Q: What does r²SCAN+rVV10 give for indium oxybromide (Pmmn)?
A: The lowest zone-center optical phonon frequency is 50 1/cm and the maximum phonon frequency ω$_{max}$ at Γ (with NAC) is 631 1/cm.

Q: What does r²SCAN+rVV10 give for NaAlSiO$_4$ (Pca2$_1$)?
A: The lowest zone-center optical phonon frequency is 56 1/cm and the maximum phonon frequency ω$_{max}$ at Γ (with NAC) is 1095 1/cm.